According to r2SCAN+rVV10, vanadium (V, which isn't a vacancy) on Mo's site in 2H-MoTe2 (P63/mmc) has a Bader charge on V for defect charge state q = 0 of 1.10 e and a Bader charge on V for defect charge state q = -1 of 1.09 e.